First-principles data

(0001) face of ruthenium with 25% of its hcp hollows filled by oxygen in a 2×2 superstructure, surface Ru atom (bonded to 9 Ru, and to Cl and Ti of the adsorbate; 1.2 Å below the adsorbate-free surface's top heavy atom) beside intact adsorbed TiCl4, coverage 0.99 per nm² / RPBE ΔSCF on r²SCAN+rVV10 geometries (remark: its lab check passed, but had no case like this; partly dissociated, with a bond stretched by over 18%; at best metastable, as a reacted form is lower; a bond of the surface opens) / Ru 3d5/2 core-level binding energy (CLBE, Fermi-level reference, aligned to one measured peak): 279.80 eV / Ru 3d5/2 relative binding energy (substrate line set to zero): -0.19 eV